polar Pca2₁ phase of ZrO2 with 3.12 cat.% Sr and compensating vacancies on 1.56% of O sites, (001) film at -3% biaxial strain, one quasi-random Zr31SrO63 cell, lowest unconstrained path found for polarization reversal in 32 formula units by HSE06 on r2SCAN+rVV10 geometries (remark: not checked against measurements; the path passes a structure below both polar states) => ferroelectric switching barrier 24.4 meV per formula unit
monoclinic (P21/c) ZrO2 with Y on 12.5% of the cation sites and W on 6.25% of the cation sites, stress-free, one quasi-random Zr26Y4W2O64 cell by r2SCAN meta-GGA (remark: not checked against measurements) => smallest of the three pseudocubic lattice parameters 5.177 Å, intermediate pseudocubic lattice parameter 5.243 Å, longest edge of the pseudocubic cell 5.346 Å
an isolated pair of neutral Ar and Hg atoms, lowest electronic state found, relative to the separate atoms by scalar-relativistic PBE0 (remark: not checked against measurements) => interaction potential at an internuclear distance of 1.3 Å 49.72 eV, interaction potential at an internuclear distance of 1.4 Å 34.30 eV, interaction potential at an internuclear distance of 1.5 Å 23.88 eV, interaction potential at an internuclear distance of 1.6 Å 16.78 eV, interaction potential at an internuclear distance of 1.8 Å 8.537 eV, interaction potential at an internuclear distance of 2 Å 4.499 eV
Zn and Zr co-doped wurtzite AlN (8.33% and 8.33% of cation sites, respectively), (0001) film at 0% biaxial strain, one quasi-random Al40Zn4Zr4N48 cell by r2SCAN+rVV10 => mean Born effective charge of N, ⊥ c -2.62 e, mean c-axis Born effective charge of N -2.81 e